DFT results

cobalt ditelluride (P-3m1) by r2SCAN+rVV10 => net spin moment 0.0 Bohr magnetons per atom
double perovskite PtZnLa<sub>2</sub>O<sub>6</sub> by PBE => net spin moment 0.0 Bohr magnetons per atom
AgAlP2Se6 (P-31c) by r2SCAN+rVV10 => net spin moment 0.0 Bohr magnetons per atom
Y4MnFe3O12 (P2_1/c) by r2SCAN => net spin moment 0.0 Bohr magnetons per atom